DFT results

3C-SiC (No. 216), Ga_Si, charge-state-specific ground-state geometry by HSE06 (remark: not checked against measurements) => (0/1−) acceptor level above the valence band 0.31 eV, pressure dependence of the (0/-1) level above E_V, d(E_T − E_V)/dP 1 meV/GPa, pressure coefficient of the depth of the (0/-1) charge transition level below the conduction band edge -3 meV/GPa [observed: SiC (3C, F-43m): defect level above the valence band 343 meV (for Ga, 4 K, acceptor, photoluminescence)]
monoclinic HfO2 (P21/c), As on Hf's site, net spin 0 μB at charge -3 and 1 μB at charge -4 by HISS (remark: one charge is never the lowest (negative U); the same atoms are lower as another defect; it has rearranged away from the named sites; this method missed its lab check) => (3−/4−) transition level above the valence band 6.29 eV, (3−/4−) transition level below the conduction band 0.28 eV